Calculated properties

formula, case, functional, remark, result
amorphous InGaZnO4 (cooled at 3 K/ps), "O atom (bonded to 3 In and 1 Ga; 3.27 Å from the defect) at interstitial H (charge +1; as a hydroxyl; nearest metals Ga at 2.4 Å, Zn at 2.5 Å, In at 2.6 Å, In at 3.1 Å and Zn at 3.1 Å)", LAK on r²SCAN geometries, such values missed their lab check; a learned potential made the glass, ¹⁷O quadrupole coupling constant (C_Q) 2.98 MHz
amorphous phase of In-Ga-Zn-O with 1:4:1 cation stoichiometry, "O atom (bonded to 2 Ga and 1 Zn; 3.80 Å from the defect) at interstitial H (charge +1; as a hydroxyl; nearest metals Zn at 2.5 Å, Ga at 2.6 Å, In at 2.6 Å, Ga at 2.8 Å and Ga at 2.8 Å)", DFT (r2SCAN), such values missed their lab check; a learned potential made the glass; includes a lasting rearrangement of the glass, ¹⁷O quadrupole coupling constant (C_Q) 5.30 MHz; asymmetry ηQ of the quadrupole coupling tensor 0.51
amorphous phase of In-Ga-Zn-O with 2:1:2 cation stoichiometry, "O atom (bonded to 2 In and 1 Ga at 1.83 to 2.15 Å) (the higher in coupling of 2 such), quenched structure 7, no defects", LAK on r²SCAN geometries, such values missed their lab check; a learned potential made the glass, ¹⁷O quadrupole coupling constant (C_Q) 5.24 MHz
amorphous phase of In-Ga-Zn-O with 2:3:1 cation stoichiometry, "O atom (bonded to 2 In and 1 Ga; to 2 In, 1 Ga and 1 Zn without the defect; 1.78 Å from the defect) at interstitial H (charge -1; as a hydroxyl; nearest metals Zn at 2.4 Å, Ga at 2.6 Å, In at 2.7 Å, In at 2.8 Å and Ga at 3.0 Å)", LAK on r²SCAN geometries, "such values missed their lab check; a learned potential made the glass; it may ionize in a larger cell; metals trap two of the electrons, and in HSE06 such forms are almost never as stable as charge +1", ¹⁷O quadrupole coupling constant (C_Q) 3.59 MHz
amorphous phase of In-Ga-Zn-O with 5:1:6 cation stoichiometry, "O atom (bonded to 3 In and 1 Zn; 3.56 Å from the defect) at an O vacancy (charge +2; the missing O was bonded to 4 Zn; nearest metals Zn at 2.5 Å, Zn at 2.6 Å, Zn at 2.6 Å, Zn at 2.9 Å and Zn at 3.0 Å)", HSE06 on r²SCAN geometries, such values missed their lab check; a learned potential made the glass, ¹⁷O quadrupole coupling constant (C_Q) -1.61 MHz
a-InZnO (In:Zn = 1:2), "O atom (bonded to 2 In and 2 Zn; to 2 In and 3 Zn without the defect; 3.40 Å from the defect) at interstitial H (charge +1; as a hydroxyl; nearest metals Zn at 2.3 Å, Zn at 2.5 Å, Zn at 2.5 Å, In at 2.6 Å and Zn at 2.7 Å)", HSE06 on r²SCAN geometries, "such values missed their lab check; a learned potential made the glass; the sign means little, as η is near 1", ¹⁷O quadrupole coupling constant (C_Q) -2.79 MHz
a-GaZnO (Ga:Zn = 2:1), "O atom (bonded to 2 Ga and 1 Zn at 1.86 to 1.94 Å), quenched structure 5, no defects", LAK on r²SCAN geometries, such values missed their lab check; a learned potential made the glass, ¹⁷O quadrupole coupling constant (C_Q) 5.67 MHz
amorphous In2O3 (a-In2O3), "O atom (bonded to 4 In at 2.09 to 2.26 Å), quenched structure 7, no defects", LAK on r²SCAN geometries, such values missed their lab check; a learned potential made the glass, ¹⁷O quadrupole coupling constant (C_Q) 2.35 MHz